Simulation summary

Crystal  Case  Theory  Remark  Result
elementary step CHCHO* + * → C2H2* + O* on Ni(111)  -  RPBE//rev-vdW-DF2  -  activation barrier from the adsorbed reactant 1.21 eV
CH3C(C)(CH3)NH2* dissociation into CH3C(C)CH3* and NH2* on Mo(110)  -  r²SCAN+rVV10//rev-vdW-DF2  the same calculation in rev-vdW-DF2 missed its lab check  activation barrier from the adsorbed reactant 0.64 eV
elementary step CHCO* + * → CHC* + O* on W(110)  -  r²SCAN+rVV10//rev-vdW-DF2  the same calculation in rev-vdW-DF2 missed its lab check  activation barrier from the adsorbed reactant 0.82 eV
loss of one H atom from adsorbed CH3NH2 to the surface, forming CH3NH* and H*, on Si-terminated MoSi2(112) in the tetragonal phase  -  rev-vdW-DF2  this method missed its lab check  activation barrier from the adsorbed reactant 0.91 eV; energy of the transition state relative to the gas-phase reactant -0.34 eV
reaction CoCp(CO)2* → CoCp(CO)* + CO* on Si-terminated CoSi2(111)  -  rev-vdW-DF2  this method missed its lab check  activation barrier from the adsorbed reactant 0.85 eV; energy of the transition state relative to the gas-phase reactant -0.48 eV
elementary step C2H5* + * → CH3CH* + H* on Ir(111)  -  r²SCAN+rVV10//rev-vdW-DF2  the same calculation in rev-vdW-DF2 missed its lab check  activation barrier from the adsorbed reactant 0.26 eV
the reaction TiCpCl2* → TiCl2* + (Cp)* on Si-terminated C49-TiSi2(021) (axes a < c < b)  -  RPBE//rev-vdW-DF2  the surface itself rearranges; a much lower path may exist; DFT didn't follow the whole path  activation barrier from the adsorbed reactant 1.49 eV
dissociation of adsorbed AlBrI3 into adsorbed AlI3 and Br on the Al/Sc-terminated Al3Sc(111) surface  -  optB88-vdW//rev-vdW-DF2  the same calculation in rev-vdW-DF2 missed its lab check; a lower path, on which other bonds change too, may exist  activation barrier from the adsorbed reactant 0.89 eV
elementary step CH3OH* + * → CH3O* + H* on Rh(111)  -  rev-vdW-DF2  this method missed its lab check  activation barrier from the adsorbed reactant 0.81 eV; energy of the transition state relative to the gas-phase reactant 0.15 eV
elementary step C2H2* + * → CHC* + H* on Co(0001)  -  RPBE//rev-vdW-DF2  -  activation barrier from the adsorbed reactant 1.07 eV; energy of the transition state relative to the gas-phase reactant -1.01 eV
reaction Ni(CH2CHCH)(Cp)* → Ni(Cp)* + CH2CHCH* on Al/Ni-terminated NiAl(110)  -  optB88-vdW//rev-vdW-DF2  the same calculation in rev-vdW-DF2 missed its lab check  activation barrier from the adsorbed reactant 0.02 eV
AlH(CH3)2I* → Al(CH3)2I* + H* on the Al-terminated Al3Ta(110) surface  -  RPBE//rev-vdW-DF2  the saddle is mainly another motion than the bond's breaking  activation barrier from the adsorbed reactant 0.87 eV
the reaction Ti(N(CH3)2)(NH3)(Cp)* → Ti(NH3)(Cp)* + N(CH3)2* on N/Ti-terminated TiN(100)  -  RPBE//rev-vdW-DF2  a lower path, on which other bonds change too, may exist  activation barrier from the adsorbed reactant 1.28 eV
SiCl2F2* → SiClF2* + Cl* on the Si-terminated NbSi2(10-12) surface  -  r²SCAN+rVV10//rev-vdW-DF2  the same calculation in rev-vdW-DF2 missed its lab check  activation barrier from the adsorbed reactant 0.47 eV; energy of the transition state relative to the gas-phase reactant 0.12 eV
elementary step SiHF2* → SiF2* + H* on the Ru/Si-terminated (110) surface of RuSi in the CsCl structure type  -  rev-vdW-DF2  this method missed its lab check  activation barrier from the adsorbed reactant 0.47 eV
Ta(NH3)F3*-to-Ta(NH2)(HF)F2* step on an ε-TaN(10-11) slab terminated by N atoms  -  rev-vdW-DF2  this method missed its lab check; the saddle has no imaginary mode on a rigid slab; a lower path, on which other bonds change too, may exist  activation barrier from the adsorbed reactant 1.98 eV
Mo(NH3)(OH)_ads → Mo(NH3)_ads + OH_ads on Mo2N(001) (β phase, Mo/N surface termination)  -  optB88-vdW//rev-vdW-DF2  the same calculation in rev-vdW-DF2 missed its lab check  activation barrier from the adsorbed reactant 0.75 eV
CHOH* → COH* + H* on the Al-terminated Al3Ti(110) surface  -  rev-vdW-DF2  this method missed its lab check  activation barrier from the adsorbed reactant 0.47 eV
RuCl4* → RuCl3* + Cl* on the Al-terminated RuAl(100) surface  -  rev-vdW-DF2  this method missed its lab check  activation barrier from the adsorbed reactant 0.53 eV; energy of the transition state relative to the gas-phase reactant -6.31 eV
the reaction SiF2N(CH3)2* → N(CH3)2* + SiF2* on Si-terminated IrSi(011) (axes b < a < c)  -  optB88-vdW//rev-vdW-DF2  the same calculation in rev-vdW-DF2 missed its lab check  activation barrier from the adsorbed reactant 0.55 eV
decomposition of adsorbed SiF3N(CH3)2 to adsorbed N(CH3)2 and adsorbed SiF3 on Ni/Si-terminated NiSi(111)  -  r²SCAN+rVV10//rev-vdW-DF2  the same calculation in rev-vdW-DF2 missed its lab check  activation barrier from the adsorbed reactant 0.22 eV; energy of the transition state relative to the gas-phase reactant -0.66 eV
the reaction CHC(CF3)O* → CHC(CF2)O* + F* on Cu(111)  -  RPBE//rev-vdW-DF2  -  activation barrier from the adsorbed reactant 1.38 eV
CH3C(C)CH3* → CH3C(C)CH2* + H* on the Si-terminated Mo5Si3(110) surface  -  r²SCAN+rVV10//rev-vdW-DF2  the same calculation in rev-vdW-DF2 missed its lab check  activation barrier from the adsorbed reactant 1.18 eV
Al(CH3CH(CH3)O)I dissociation to Al(CH3CH(CH3)O) + I on γ-TiAl(110) (Al-terminated, all species adsorbed)  -  r²SCAN+rVV10//rev-vdW-DF2  the same calculation in rev-vdW-DF2 missed its lab check; the slab's lower magnetic state isn't used; the top lies below the separated reactants or products  activation barrier from the adsorbed reactant 0.75 eV
reaction RuO(cymene)* → Ru(cymene)* + O* on Ru(0001)  cymene: p-cymene  optB88-vdW//rev-vdW-DF2  the same calculation in rev-vdW-DF2 missed its lab check  activation barrier from the adsorbed reactant 0.14 eV
the reaction Al(EtCp)(CH3)* → Al(CH3)* + (EtCp)* on Al/Ir-terminated IrAl(110)  -  r²SCAN+rVV10//rev-vdW-DF2  the same calculation in rev-vdW-DF2 missed its lab check  activation barrier from the adsorbed reactant 0.40 eV
fragmentation of an adsorbed star-shaped C4 cluster into adsorbed CCC and a carbon adatom on silicon-terminated Mo3Si(110)  star-C4: three bare carbon atoms around a fourth  RPBE//rev-vdW-DF2  the surface itself rearranges  activation barrier from the adsorbed reactant 0.32 eV
the reaction Al(CH3CH(CH2)CH3)2(Cp)* → Al(CH3CH(CH2)CH3)(Cp)* + CH3CH(CH2)CH3* on Al/Co-terminated CoAl(110)  -  RPBE//rev-vdW-DF2  -  activation barrier from the adsorbed reactant 0.37 eV; energy of the transition state relative to the gas-phase reactant -0.02 eV
SiCl2* → SiCl* + Cl* on the Si-terminated TaSi2(10-12) surface  -  rev-vdW-DF2  this method missed its lab check; the saddle is mainly another motion than the bond's breaking  activation barrier from the adsorbed reactant 0.29 eV; energy of the transition state relative to the gas-phase reactant -1.71 eV